## ferroelectric LiTaO3, phosphorus substitutional on tantalum
HSE results
lowest stable charge: -2 e

## Dy2O3 in Ia-3, No. 206, interstitial titanium atom
HSE results
remark: a lower state may be missing; a charge may not be stable; this method missed its lab check
lowest stable charge: -2 e

## zinc-blende GaSb in F-43m, No. 216, interstitial gold atom
DD-RSH-CAM results
remark: a lower state may be missing; a charge may not be stable; this method missed its lab check
lowest stable charge: -1 e

## antimonselite (Sb2Se3), gold substitutional on antimony, on the 4c site with 6 Se neighbours at a mean 2.95 Å
r2SCAN+rVV10 with HSE06 band edges results
remark: a further charge may be stable
lowest stable charge: -2 e